DFT results

r²SCAN+rVV10 gives GaEt3 adsorbed on bare Cu(111) (coverage 1.14 per nm², intact) a d_min(Ga_ads-Cu_surf) of 2.66 angstrom, a largest change in Ga-C bond length on adsorption of 0.057 angstrom and a largest change in C-H bond length on adsorption of 0.012 angstrom.